| Crystal | Case | Method | Remark | Ferroelectric modulation of the electron barrier height (polarisation away from minus towards the electrode) [eV] |
|---|---|---|---|---|
| polar Pca2_1 Hf0.5Zr0.5O2(001) slab between the (110) faces of two tungsten electrodes shorted together | 8 cation planes thick, ordered alloy, bcc W strained to fit the film, abrupt single-domain model, polarization counted from cubic fluorite, with 1/2 O removed and 1/2 F added for each outermost cation at its top interface, at the top electrode | RPBE on r²SCAN+rVV10 geometries | the same calculation in r2SCAN+rVV10 missed its lab check; includes any change in the interface's bonding | -0.34 |